According to r2SCAN, interstitial H in Pd7SnP2 [I4/mmm] has a net cell magnetic moment change ΔM for one added H atom of 0.00 μ_B.

At the r2SCAN level, an interstitial hydrogen atom in monoclinic Nb6C5 [C2/m] shows a net cell magnetic moment change ΔM for one added H atom of 0.00 μ_B.

At the r2SCAN level, an interstitial hydrogen atom in L12 TiZn3 shows a net cell magnetic moment change ΔM for one added H atom of 0.00 μ_B.